{"formula": "Zn/Pd(111) (single adatom)", "xc": "PBEsol", "distance to the nearest Pd atom (at its lowest site) [Å]": 2.45, "height above the clean surface's outermost atom (at its lowest site) [Å]": 1.85, "Bader charge (at its lowest site) [e]": 0.40, "magnitude of its Hirshfeld spin moment (at its lowest site) [μB]": 0.00, "energy in the hcp hollow less that in the fcc hollow [eV]": -0.014}